Simulation summary

According to PET-OMat-S (machine-learned potential), Ga₂InP₂As (Imm2) has a bulk modulus B of 64 GPa.
At the DFT-PBEsol level, ordered Cs₀.₅Rb₀.₅SrI₃ (P4/mmm) shows a theoretical direct gap Eg,dir of 3.693 eV.